Simulation summary

derived from displacements and Berry phases for the dielectric response (r²SCAN+U) predicts that rhombohedral ZnMnTi2O6 (R3) has a mean polar phonon frequency of 225 cm-1.